{"compound": "α-cristobalite SiO2(101) slab with 4.9 single Si–OH groups per square nanometer of surface", "system": "reaction O-Al(iBu)2* + NH3 → O-Al(iBu)(NH2)* + isobutane (co-reactant's ligand exchange; following O-H* + Al(iBu)3 → O-Al(iBu)2* + isobutane; the grafted Al is bonded to one O and one OH of the surface), simulation cell of area 1.63 nm²", "method": "RPBE//r2SCAN+rVV10", "remark": "not checked against measurements; includes a rearrangement of the surface", "adsorption energy before reaction (negative if bound) [eV]": -0.72}
{"compound": "H-terminated Ge(110) (one H per surface Ge atom)", "system": "etch step (*Ge)(*GeH)2Ge• + CH3Cl(g) → (*Ge)(*GeH)2GeCl + CH3(g) (the dangling bond taking Cl from CH3Cl), in-plane cell area of 1.36 nm²", "method": "r2SCAN+rVV10", "remark": "not checked against measurements", "adsorption energy before reaction (negative if bound) [eV]": -0.22, "reaction energy (from the separated reactants to the separated products) [eV]": -0.17, "reaction energy (from the separated reactants to the adsorbed products, before desorption) [eV]": -0.30, "desorption energy of the gaseous product [eV]": 0.13}